## TiN(111), with a full layer of O in the places of the next N, and H on one O in three, surface Ti atom (bonded to 3 O, and to 2 O of the adsorbate; 0.9 Å above the adsorbate-free surface's top heavy atom; one of 2 alike) beside intact adsorbed RuO4, coverage 1.08 per nm²
r2SCAN ΔSCF on r2SCAN+rVV10 geometries results
remark: its lab check passed, but had no case like this; an idealized termination; partly dissociated, with a bond stretched by over 18%; a bond of the surface opens
Ti 2p3/2 CLS relative to the substrate component: 1.12 eV
initial-state component of the Ti 2p3/2 binding energy shift with respect to the substrate line: 1.00 eV
final-state term of ΔEB(Ti 2p3/2) relative to the substrate peak: 0.12 eV

## bare (001) surface of C54-TiSi2, surface Ti atom (bonded to 8 Si, and to N of the adsorbate; 0.1 Å below the adsorbate-free surface's top heavy atom) beside reacted N2O (split into N2 (on Ti) and O (on Si and Ti)), areal coverage of 0.64 per square nanometer
PBEsol ΔSCF on r2SCAN+rVV10 geometries results
remark: its lab check passed, but had no case like this; the thin slab distorts; the surface is metastable, as it has a lower form; other products may be lower
Ti 2p3/2 CLS relative to the substrate component: 0.25 eV